Crystal; System; Method; Remark; Mean initial-state O 1s binding-energy shift (relative to the same atoms without the defect) [eV]
reduced-density amorphous InGaZnO₄ (ρ = 5.53 g cm⁻³); "12 non-hydroxyl O atoms (those within 4 Å of the defect) at interstitial H (charge +1; as a hydroxyl; nearest metals Zn at 2.5 Å, In at 2.6 Å, In at 2.6 Å, In at 2.7 Å and Ga at 2.9 Å)"; DFT (r2SCAN); "not checked against measurements; a learned potential made the glass; without the cell's charged background, about 0.2 eV higher per unit of positive charge"; 0.13